UTc2B6 (space group R-3m) / r2SCAN / shear modulus 210 GPa / Young's modulus 501 GPa
Mg4O3F2 (space group P-3m1) / vdW-DF3-opt2 / volume 10.2 Å³ per atom